crystal & case & theory & remark & Marcus barrier for conduction-band electron capture by the +1 charge state [eV] & classical barrier for hole capture at charge state 0 (configuration-coordinate diagram) [eV] & Marcus barrier for valence-band hole capture by the 0 charge state [eV] \\
\hline
low quartz (SiO2) & K–C complex (K_i–C_O), net spin 2 μB at charge +1 and 1 μB at charge 0, in a metastable form at charge 0 & r2SCAN & the carrier changes its orbital on the way; such barriers missed their lab check, and real ones can be far lower & 0.96 & 0.95 & 0.86 \\